DFT results

## orthorhombic ordered CoS0.5Se0.5 in No. 21, with the lattice vectors of Fe2SSe
DFT-PBE results
theoretical band gap: 0.0 eV

## TiReS3Se in P3m1
DFT (LDA) results
largest spin moment on one atom: 0.001 μB

## Ag3Au3Pb2 in R3m
PET-OMat-S (machine-learned potential) results
elastic constant C11: 85.66 GPa
elastic constant C12: 70.62 GPa
elastic constant C13: 60.98 GPa
elastic constant C33: 94.97 GPa
elastic constant C44: 2.55 GPa

## RbGa3 in I-4m2, +2.4% biaxial strain in the (100) plane
DFT-PBE results
remark: doubtful: the gap is so narrow that the bands may be crossed or inverted
theoretical smallest direct gap: 0.338 eV